DFT results

[r2SCAN meta-GGA] amorphous InGaZnO4 of low density (5.53 g/cm³), O atom (bonded to 1 In, 1 Ga and 2 Zn; 3.02 Å from the defect) at interstitial H (charge -1; as H on metal; nearest metals Zn at 1.6 Å, Zn at 1.7 Å, Zn at 2.5 Å, Zn at 2.9 Å and Zn at 3.1 Å) (remark: not checked against measurements; a learned potential made the glass; usually not the lowest form at this charge; includes a lasting rearrangement of the glass; without the cell's charged background, about 0.2 eV higher per unit of positive charge; with the core hole its sign may differ): initial-state O 1s binding-energy shift (relative to its element's mean in the defect-free film) = -0.03 eV, initial-state O 1s binding-energy shift (relative to the same atom without the defect) = 0.01 eV